Q: What does r2SCAN+U give for CrRb2F5 (space group Pnma, #62)?
A: The mean spins with what they induce (Cr) is 3 μB.

Q: What does r2SCAN+rVV10 give for SnBiLiCl6 (space group P-31c, #163)?
A: The formation energy is -1.40 eV/atom.

Task: estimate the r2SCAN+rVV10 result for C6H16Br4N2Pb (space group P21/c, #14).
Answer: elastic constant (C46) -1.2 GPa

Task: estimate the DFT-r2SCAN result for PtRhLa2Ge4 (space group Amm2, #38).
Answer: calculated band gap 0.00 eV

Q: What does DFT-r2SCAN give for IrFe5 (space group P4/mmm, #123)?
A: The nearest neighbours (Fe–Fe) is 2.49 Å and the nearest neighbours (Fe–Ir) is 2.58 Å.

Q: What does DFT-r2SCAN give for ordered Ba0.5Ca1.5Ge (space group Pmc21, #26)?
A: The shear modulus is 19.2 GPa, the Young's modulus is 48.5 GPa, the Poisson ratio is 0.27, the density is 3.62 g/cm³, the hydrostatic bulk modulus is 34.2 GPa and the universal anisotropy index is 0.28.

Q: What does r2SCAN shifted to the HSE06 gap give for TlCuSe2O8 (space group R-3, #148)?
A: The calculated onset above band gap is 0.00 eV, the onset of direct absorption at 10 per μm is 1.74 eV, the direct absorption at 589 nm is 3.5 per μm and the efficiency of an ideal solar cell 0.5 μm thick by direct absorption is 31.4 %.

Q: What does DFT-r2SCAN give for Al2Ca3Si4 (space group C2/m, #12)?
A: The sunlight absorbed by an opaque piece is 52 %, the daylight through a 10 nm film is 22 %, the width of hyperbolic range is 0.00 eV and the mean interband ε2 from 800 to 2500 nm is 12.

Task: estimate the r2SCAN+rVV10 result for CrScTe4 (space group Imma, #74).
Answer: states at Fermi level with spin-orbit coupling 0.37 per eV per atom

Q: What does r2SCAN with spin–orbit coupling give for Zn2NF (space group I-42d)?
A: The r2SCAN gap with the coupling is 1.31 eV.
As measured, Zn2NF (phase not stated) has a band gap of 2.8 eV.

Task: estimate the r2SCAN+rVV10 result for Ru2Rb3Cl9 (space group P63/mmc, #194).
Answer: electron mass (in the ab plane) 4.8 m_e and electron mass (along c) 38 m_e

Q: What does DFT-r2SCAN give for ZnIr3 (space group C2/m, #12)?
A: The mean Bader basin volume (Ir) is 15.4 Å³ and the mean Bader basin volume (Zn) is 9.9 Å³.